Calculated properties

Crystal	System	Method	Remark	Result
protonolysis reaction SiBr4(g) + CH3OH(g) → SiBr3OCH3(g) + HBr(g)	-	r2SCAN-D4//ωB97X-D3(BJ)	-	enthalpy of reaction at 298 K -36.4 kJ mol⁻¹
non-crystalline SiO2 with 4.1 surface OH groups per square nanometer	reaction O-H* + Hf(MeCp)2Me(OMe) → O-Hf(MeCp)2Me* + MeOH (Hf(MeCp)2Me(OMe) = methoxo(methyl)bis(methylcyclopentadienyl)hafnium), 1.45 nm² cell	r2SCAN+rVV10	not checked against measurements; one patch of a glass that a learned potential made; the reference surface relaxed to a lower form; the slab has a lower form	reaction energy with the products still adsorbed, referenced to the separated reactants -1.23 eV; reaction energy between isolated reactants and isolated products -1.07 eV; product desorption energy 0.16 eV